{"formula": "Ba3P2S8", "sg": "P-3m1", "xc": "r2SCAN+rVV10", "dω/dP of the highest-frequency phonon [cm-1/GPa]": 5.0, "−∂ln ν/∂ln V for the topmost phonon mode": 0.33, "lowest mode Grüneisen constant from 50 cm-1 upwards": 0.32, "incompressibility [GPa]": 40}